Calculated properties

At the AM05 level, InGaAl2O6 in Cm (remark: doubtful: the cell and its end members may not have kept one structure) shows an energy of mixing from GaAlO3 and InAlO3 in the C2/m structure of 47.30 meV/atom.